Computed values

elementary step CH₃CH₂I* + * → CH₂CH₂I* + H* on Rh(111) by harmonic transition-state theory on RPBE//rev-vdW-DF2 (remark: a reactant or product has no intact minimum; further bonds break past the saddle) => log10(kf/s⁻¹) at 200 °C 11.1, log10(kf/s⁻¹) at 300 °C 11.4, log10(kf/s⁻¹) at 400 °C 11.7, base-10 logarithm of the reactive sticking coefficient at 300 °C -2.4
neutral loss of NH₂ on electron ionization of gaseous GaCl(NH₂)₂ (products: GaCl(NH₂)⁺ + NH₂ + 2 e⁻) by r2SCAN-D4//ωB97X-D3(BJ) (remark: not checked against measurements) => Eth (thermochemical, 0 K) 11.10 eV
gaseous SnH2(NHMe2), name: (dimethylamine)dihydridotin by binary-encounter-Bethe (BEB) theory on Hartree-Fock orbitals with an ωB97M-V threshold (remark: not checked against measurements) => 8 eV total electron ionisation (EI) cross-section 0.190 Å², 10 eV total electron ionisation (EI) cross-section 1.12 Å², 12 eV total electron ionisation (EI) cross-section 2.22 Å², 15 eV total electron ionisation (EI) cross-section 3.84 Å², 20 eV total electron ionisation (EI) cross-section 6.67 Å², 30 eV total electron ionisation (EI) cross-section 10.5 Å²
gaseous InMe(iPr)⁺, cation of: isopropyl(methyl)indium by ωB97M-V//ωB97X-D3(BJ) => spin degeneracy of the electronic ground state 1
amorphous SiO₂ surface bearing 4.1 OH groups per nm², reaction O-[C3H9Si]* + AlEt3 → O-AlEt2* + [C3H9Si]Et (AlEt3 = triethylaluminium) at a full inhibitor layer of (dimethylamino)trimethylsilane (bound by SiMe3(NMe2) + H* → SiC3H9* + C2H7N; 2.8 per nm²), less one molecule per cell,, lateral cell area: 1.45 nm² by optB88-vdW//r2SCAN+rVV10 (remark: not checked against measurements; one patch of a glass that a learned potential made; the slab has a lower form) => saddle-point energy relative to the isolated reactants 1.22 eV, activation energy from the adsorbed state 2.42 eV, ΔE, separated reactants → adsorbed products -1.40 eV, E(separated products) − E(separated reactants) -0.97 eV
single water molecule incorporated molecularly or as two hydroxyl groups in amorphous indium gallium zinc oxide (In:Ga:Zn = 4:1:1), at a site beside a void where it rests at charge 0 as two hydroxyls, with O bonded to Ga at 2.04 Å, In at 2.34 Å, In at 2.38 Å, and O bonded to In at 2.21 Å, In at 2.24 Å, In at 2.28 Å by HSE06 (relaxed in HSE06) (remark: a learned potential made the glass; not checked against measurements, and a related check on crystals missed; one site in one model) => relative energy of the two-OH form (intact molecule taken as zero) -0.70 eV
gas-phase DEA pathway from TeO(OH)₂ to the fragment anion OH⁻ and its neutral counterpart TeO(OH) by CCSD(T)//ωB97X-D3(BJ) (remark: not checked against measurements) => Eth (thermochemical, 0 K) 1.49 eV
free-standing monolayer 2H-WSe2 by r2SCAN+rVV10 => calculated electronic band gap 1.70 eV
initially bare TiN(100) with 5.6 × 10¹⁴ N cm⁻² replaced by O, lateral cell area of 0.71 nm² by r2SCAN+rVV10 (remark: from a provisional projection) => bond-averaged O-Ti ICOHP for added O atoms with Ti coordination number 5 -2.39 eV, mean O-Ti bond order (ICOBI) for added O bonded to 5 Ti 0.32
hexagonal MoTe₂, indium-on-molybdenum substitution (In_Mo) by HSE06 hybrid DFT (remark: not checked against measurements) => emission linewidth at 300 K for electron capture by the 0 charge state 0.17 eV
O substituting for N in a stack of amorphous Ta₂O₅ sandwiched between TiN(001) electrodes, with 5.2 nm⁻² of excess O, electrode termination layer at interface 1, number of Ti neighbours = 5, sheet density 8.6×10¹³/cm² by r2SCAN meta-GGA (remark: one site in one model) => shortest bond length of the O atom, to Ti 2.03 Å, net atomic charge of O from Bader analysis -1.36 e
bare Cu(111), reaction Ru(tmm)(CO)3 → Ru(tmm)(CO)2* + CO* (Ru(tmm)(CO)3 = tricarbonyl(trimethylenemethane)ruthenium) at a full inhibitor layer of 1-octanethiol (bound by OctSH → C8H17S* + ½ H2; 6.1 per nm²), less one molecule per cell,, 1.48 nm² cell by optB88-vdW//r2SCAN+rVV10 (remark: not checked against measurements; a higher saddle may lie on the way; an unconfirmed saddle; the inhibitors move aside, over an unknown barrier) => saddle-point energy relative to the isolated reactants 2.80 eV, activation energy from the adsorbed state 3.59 eV, shift of the transition-state energy by the inhibitor, inhibited less uninhibited surface, each at its best site 2.84 eV
amorphous indium gallium zinc oxide with an atomic ratio of In:Ga:Zn = 4:2:3, Zn atom (bonded to 5 O; 2.55 Å from the defect) at interstitial H (charge -1; as a hydroxyl; nearest metals Zn at 2.3 Å, Zn at 2.5 Å, Zn at 2.7 Å, In at 2.7 Å and In at 2.8 Å) by r2SCAN meta-GGA (remark: such values missed their lab check; a learned potential made the glass; it may ionize in a larger cell; metals trap two of the electrons, and in HSE06 such forms are almost never as stable as charge +1) => electric quadrupole interaction constant C_Q(⁶⁷Zn) 38.4 MHz, electric field gradient asymmetry parameter 0.45
monoclinic ZrO₂, fluorine interstitial (Fᵢ), charge -1, atom: O with 3 Zr at 2.07 to 2.14 Å, 1 F at 2.28 Å and 2 O at 2.48 to 2.65 Å, 2.3 Å from the defect by HSE06 ΔSCF on r2SCAN geometries (remark: such values missed their lab check) => ΔEB(O 1s) relative to the same site in the perfect lattice -0.53 eV, O 1s core-level binding energy shift relative to the average over O sites in the perfect crystal -0.78 eV
missing O atom near the SiO₂-on-Si₃N₄ interface, layer: amorphous SiO₂, distance from interface 2: 4.1 Å, bonded atoms: 2 Si by r2SCAN meta-GGA (remark: one site in one model; shallow levels aren't counted; includes a wider rearrangement of the stack) => stable charge state at the VBM of amorphous Si₃N₄ 2 e, stable charge state with the Fermi level at the conduction band minimum of a-Si₃N₄ -2 e
amorphous Al₂O₃ surface bearing 7.2 OH groups per nm², bis(ethylbenzene)molybdenum adsorbed, 2.22 nm² supercell, gas pressure 10 Pa by transition-state theory on rev-vdW-DF2//r2SCAN+rVV10 (remark: not checked against measurements; one patch of a glass that a learned potential made; the slab has a lower form) => log10 θeq of the intact molecule at 250 °C, neglecting reactions -5.9